Calculated properties

DFT-HSE06 gives Li$_2$TeF$_6$ (space group P312) a configurational energy relative to the ordered P-31m structure containing 67% unlike pairs of 57.90 meV/atom.
PET-OMat-S (machine-learned potential) predicts that TaRuW2Mo2 (space group I4/mmm) has a ΔH$_f$ of 0.0 eV/atom.
DFT-r2SCAN gives BeHgGeSe4 (space group I-4) a bulk modulus B$_0$ of 44 GPa.
r2SCAN+D3(BJ) predicts that ordered TaSe$_{0.75}$S$_{1.25}$ (space group R3m) has a theoretical density of 7.461 g/cm^3, an average nearest-neighbor distance ⟨d$_{NN}$⟩ of 2.493 angstrom, a lattice parameter along the a axis of 6.809 angstrom and a c-axis lattice parameter of 18.64 angstrom.
DFT-PBEsol gives NiCa$_3$N$_2$O (space group P4/mmm) (remark: not the ground state) a mean atomic volume of 15 Å³/atom.
DFT-PBEsol predicts that Mn2Pd5Si (space group Pbam) (remark: not the ground state) has a ΔH$_f$ of -0.4 eV/atom.
PET-OMat-S (machine-learned potential) gives HfRu6Sn (space group P4/mmm) a VRH shear modulus G of 66.70 GPa, an isotropic Young's modulus in the Voigt–Reuss–Hill (VRH) scheme of 181.7 GPa, an elastic stiffness coefficient c$_{11}$ of 267.9 GPa, an elastic stiffness coefficient c$_{12}$ of 194.4 GPa, an elastic stiffness coefficient c$_{13}$ of 191.6 GPa and an elastic stiffness coefficient c$_{33}$ of 282.9 GPa.
DFT (LDA) predicts that Mg3Cd2ZnTe6 (space group P-4m2) has a computed E$_g$^dir of 1.242 eV.
MACE-MPA-0 (machine-learned potential) predicts that Co3Au3Sn2 (space group P-4m2) has a softest optical mode frequency at q = 0 (negative if unstable) of 47.64 cm⁻¹.
PET-MAD-S 1.6 (machine-learned potential) gives Al$_3$Ru$_4$Nb (space group Cmmm) a bulk modulus B$_0$ of 203 GPa.
DFT-PBEsol gives ZnCd$_2$SSe$_2$ (space group Cmc2$_1$) (-2.4% [100] uniaxial strain) a hole effective mass (harmonic mean over directions) of 0.223 m_e, a total energy per atom referenced to zero strain of 2.749 meV/atom and a tension-positive uniaxial stress of -1.381 GPa.
DFT (LDA) predicts that TaAlPb$_2$O$_6$ (space group Fm-3m) has a mean atomic volume of 12 Å³/atom.